Computed values

| Formula | Space group | Case | Theory | Remark | WF [eV] |
|---|---|---|---|---|---|
| FeCo6Ni2(110) slab | Immm | d_slab = 9.3 Å | DFT (r2SCAN) | - | 4.20 |
| FePdNi4(110) slab | C2/m | d_slab = 6.4 Å | hybrid DFT (HSE06) | doubtful: the cells may be in different spin or electronic states, so their differences needn't come from the stated change | 4.33 |
| LaNbPO(100) slab | P4/nmm | d_slab = 10.0 Å | DFT (r2SCAN) | - | 3.37 |
| SrMgZnGe2(100) slab | I-4m2 | d_slab = 10.9 Å | DFT (r2SCAN) | - | 3.55 |
| Co2PtSi2(100) slab | P4/mbm | d_slab = 6.6 Å | DFT (r2SCAN) | - | 4.91 |
| LaFe2Si(11-20) slab | R3m | d_slab = 7.8 Å | HSE12s | doubtful | 3.65 |
| CrSb3S8 | R-3m | ultrathin sheet, N = 2 layers | HSE03 | doubtful: this k-mesh is coarse for a metal | 5.53 |
| ordered Sn0.5Ge0.5S0.5Se0.5(100) slab | Pmmn | d_slab = 9.9 Å | DFT (r2SCAN) | doubtful | 4.20 |
| Pd8AuZn2(001) slab | C2/m | d_slab = 11.8 Å | DFT (r2SCAN) | - | 4.67 |
| CdSb2(0001) slab | P-3m1 | d_slab = 21.9 Å | DFT (LDA) | - | 4.99 |
| ordered Hf0.6Zr0.4S0.8Se1.2 | - | Sb(Hf) center (next to 6 Se) in a sheet, site fraction 1/6 | DFT (r2SCAN) | doubtful | 5.99 |
| Fe6Co5Ni | - | (10-10)-oriented film, film thickness ~10 Å, {211}-oriented with respect to the parent cubic axes, Mo in place of the outermost Fe | BEEF-vdW | doubtful: the cells may differ in a second way, such as a distortion that only some of them made, so their differences needn't come from the stated change | 4.43 |